{"formula": "Ga5InN6", "sg": "P3m1", "case": "+1% biaxial strain in the (0001) plane", "xc": "PET-MAD-S 1.6 (machine-learned potential)", "total energy per atom referenced to zero strain [meV atom⁻¹]": 2.880, "mean in-plane stress σ∥ (positive = tensile) [GPa]": 3.736}